First-principles data

Crystal & Theory & Remark & Computed gap with tail states [eV] \\
\hline
amorphous Si0.85Ti0.1Sc0.05Ox & DFT (r2SCAN) & a learned potential made the glass & 3.694 \\
amorphous Si0.71Sc0.29O1.86 & hybrid DFT (HSE06) & a learned potential made the glass & 5.824 \\